First-principles data

beta-silicon nitride (#176), Mg_Si-Hf_Si associate, charge -2, C1 but nearly Cs symmetry, local vibrational mode: the 2nd highest of 4, mostly of atoms other than the defect's Mg by RPBE at r²SCAN's lattice → harmonic wavenumber 1196 cm-1
Ta in place of one Ir atom 2.2 Å below the stepped Ir(211) surface by BEEF-vdW on rescaled rev-vdW-DF2 geometries (remark: the same calculation in rev-vdW-DF2 missed its lab check on pure metals) → substitution energy (Ta taken from solid Ta, Ir returned to solid Ir) -2.46 eV, segregation energy (from the like site 4.6 Å deep, negative if this site is favored) -0.48 eV